{"compound": "wurtzite GaN", "system": "iron-zinc pair (Fe_Ga–Zn_Ga), charge -1, spin 5/2, about Cs symmetry, nucleus: N with 2 Ga at 1.91 Å, 1 Fe at 1.92 Å and 1 Zn at 2.03 Å, 1.92 Å from the atom with the most spin", "method": "r2SCAN on HSE06 geometries", "remark": "the sign means little, as η is near 1", "¹⁴N NQCC [MHz]": 0.71}
{"compound": "β-Si3N4", "system": "germanium-silicon pair (Ge_Si–Si_N), charge +2, spin 1/2, on the N site with 3 Si at a mean 1.74 Å, about Cs symmetry, nucleus: N with 3 Si at 1.73 to 1.74 Å, 3.32 Å from the atom with the most spin, mean of 2 alike", "method": "r2SCAN on HSE06 geometries", "¹⁴N NQCC [MHz]": -2.27, "atomic spin population (Voronoi partitioning) [electrons]": 0.036}
{"compound": "wurtzite AlN", "system": "zirconium atom occupying an aluminum lattice site, charge -1, spin 1, about C3v symmetry, nucleus: N with 3 Al at 1.85 Å and 1 Zr at 2.34 Å, 2.34 Å from the atom with the most spin", "method": "r2SCAN on HSE06 geometries", "¹⁴N NQCC [MHz]": -0.10, "atomic spin population (Voronoi partitioning) [electrons]": 0.061}
{"compound": "h-BN", "system": "magnesium-hydrogen pair (Mg_B–H_i), at the measured lattice, charge +1, spin 1/2, about C1 symmetry, nucleus: N with 3 B at 1.44 to 1.46 Å, 2.42 Å from the atom with the most spin", "method": "r2SCAN on HSE06 geometries", "¹⁴N NQCC [MHz]": 0.22, "atomic spin population (Voronoi partitioning) [electrons]": 0.047}
{"compound": "theta-Al2O3", "space_group": "C2/m", "system": "nitrogen-vacancy pair (N_O–Va_Al), charge +3, spin 1/2, on the Al site with 4 O at a mean 1.77 Å and the O site with 3 Al at a mean 1.83 Å, about Cs symmetry, nucleus: N with 3 O at 1.32 to 1.34 Å, part of the defect and with the most spin", "method": "r2SCAN on HSE06 geometries", "¹⁴N NQCC [MHz]": -5.84, "atomic spin population (Voronoi partitioning) [electrons]": 0.477}